First-principles data

crystal  symmetry  system  method  remark  result
HfO₅W  Pm  -  WC  -  mean atomic volume 14 Å3/atom
AlAs₂Ga₃P₂(010) surface  Cm  9.9 Å thick film  MS2  doubtful: it includes the strain energy of another functional's geometry  surface energy γ 0.8 J m⁻²